First-principles data

Compound & Symmetry & System & Theory & Mean distance to the nearest neighbour [Å] & Mean distance from the As site to its 4 nearest neighbours [Å] \\
\hline
indium aluminum arsenide (InAl2As3) & I-4m2, tetragonal & lattice fixed to that of InAl2Sb3 & DFT (PBEsol) & 2.697 & 2.722 \\